DFT results

When ZrSe2 [P21/c] is calculated with PBEsol, the structural energy difference relative to the P42/nmc form is -175.8 meV atom⁻¹.

We ran rSCAN on ZrS2 [I41/amd] (remark: doubtful: it includes the strain energy of another functional's geometry) and found that its structural energy difference relative to the P42/nmc form is -129.4 meV atom⁻¹.